Mn2Rh3Ge, film, in (010) orientation,, about 13 Å thick (on the ordered crystal's own axes), with Re for the outermost Mn by PBEsol (remark: doubtful) → work function 4.93 eV